Computed values

Crystal  Functional  Remark  Mo-C distance in the transition state (breaking bond) [Å]  C-H distance in the transition state (forming bond) [Å]  Magnitude of the transition state's imaginary frequency (rigid slab) [cm-1]  Net Bader charge on the adsorbate in the transition state [e]  Zero-point correction to the forward barrier [eV]
reaction Mo(Cp)* + H* → Mo* + CpH* on Mo(110)  rev-vdW-DF2  the saddle is only one stage's, and another may be higher; the barrier may be far too high, as the path may not begin at the reactant's lowest pose; DFT didn't follow the whole path  3.46  1.15  33  -1.18  0.12